First-principles data

When MnPtCl6 (manganese platinum chloride) (C2) is calculated with r2SCAN+U+rVV10, the magnitude of ms(Mn) with SOC is 4.47 μB and the spin contribution to the total magnetic moment with SOC is 5.00 μB per formula unit.
When a native O interstitial in RbNdMo2O8 (rubidium neodymium molybdenum oxide) (Pbcn) is calculated with hybrid DFT (HSE06) (remark: 4f levels left out), the trap level Et − Ev (+2/+1) is 1.26 eV, the trap depth Ec − Et (+2/+1) is 3.87 eV, the trap level Et − Ev (+1/0) is 1.45 eV, the trap depth Ec − Et (+1/0) is 3.68 eV, the trap level Et − Ev (0/-2) is 3.21 eV and the trap depth Ec − Et (0/-2) is 1.92 eV.